1. HgAuSeF in Pmma, No. 51, (211)-oriented surface: r²SCAN (remark: perhaps lowered by a distortion) E_surf 0.10 J/m2
2. CsCu3O2 in P-3m1, No. 164, (0001)-oriented surface: r²SCAN (remark: may be polar) E_surf 0.65 J/m2
3. NdRh2Pd4InB in P4mm, No. 99, (113)-oriented surface: r²SCAN E_surf 1.65 J/m2
4. Co20Al3B6 in Fm-3m, (110) surface: r²SCAN E_surf 2.53 J/m2
5. Hg4TeSe3 in R3m, No. 160, (11-23)-oriented surface: r2SCAN+rVV10 E_surf 0.31 J/m2
6. CaYCo4 in F-43m, (110) surface: r²SCAN E_surf 1.25 J/m2
7. Cu3GaTe4 in Pmn21, No. 31, (110)-oriented surface: r2SCAN+rVV10 E_surf 0.51 J/m2
8. YCo4B in P6/mmm, No. 191, (10-12)-oriented surface: r²SCAN E_surf 2.28 J/m2
9. Ta2V3Ge in P63/mmc, No. 194, (10-13)-oriented surface: r²SCAN E_surf 2.70 J/m2
10. Ba4BiS2 in Cmcm, No. 63, (011)-oriented surface: r²SCAN E_surf 0.44 J/m2
11. TmRh6Si4 in P-6m2, No. 187, (11-21)-oriented surface: r²SCAN E_surf 2.07 J/m2
12. Fe2CuGe2 in Pmma, No. 51, (012)-oriented surface: r²SCAN E_surf 1.58 J/m2
13. SnSi3 in P-4m2, No. 115, (001)-oriented surface: r²SCAN (remark: may be polar) E_surf 1.06 J/m2
14. fluorite HfO2, (110)-oriented surface: r²SCAN (remark: perhaps lowered by a distortion) E_surf 1.38 J/m2
15. Li3Ir in Pnma, No. 62, (011)-oriented surface: r²SCAN E_surf 0.52 J/m2
16. Ba2Au7In12 in P-6, (10-11) surface: r²SCAN E_surf 0.61 J/m2
17. CsAsF4 in P21, No. 4, (11-2)-oriented surface: r²SCAN E_surf 0.13 J/m2
18. HoIrSi2 in Cmcm, No. 63, (101)-oriented surface: r²SCAN E_surf 1.52 J/m2
19. Ba3LaO4 in C2/m, (11-1) surface: r²SCAN E_surf 0.44 J/m2
20. CuMg2InSe4 in Pmn21, No. 31, (110)-oriented surface: r²SCAN E_surf 0.39 J/m2
21. ZrTi3C4 in Cmmm, No. 65, (201)-oriented surface: r²SCAN E_surf 1.68 J/m2
22. SrAg2GeSe4 in I222, No. 23, (010)-oriented surface: r²SCAN E_surf 0.24 J/m2
23. TlICl4 in I4/mcm, No. 140, (111)-oriented surface: r²SCAN E_surf 0.12 J/m2
24. La2Fe2S5 in Cmc21, (061) surface: r²SCAN (remark: may be polar) E_surf 0.67 J/m2
25. Cs3BP2 in C2/c, (010) surface: r²SCAN E_surf 0.20 J/m2
26. MgSiAsP in I212121, No. 24, (110)-oriented surface: r²SCAN E_surf 0.81 J/m2
27. HfPtAl in P-62m, (11-21) surface: r²SCAN E_surf 1.84 J/m2
28. TaMn3Pd12 in I4/mmm, No. 139, (110)-oriented surface: r²SCAN E_surf 1.73 J/m2
29. Cu4TeS3 in Pmn21, No. 31, (101)-oriented surface: r²SCAN E_surf 0.42 J/m2
30. Cs6HgO2 in P-31m, (11-20) surface: r2SCAN+rVV10 (remark: perhaps lowered by a distortion) E_surf 0.15 J/m2
31. Cu2Ga2SeS3 in C2, No. 5, (110)-oriented surface: r²SCAN E_surf 0.53 J/m2
32. Mo3Pd2N in P4132, No. 213, (210)-oriented surface: r²SCAN E_surf 2.53 J/m2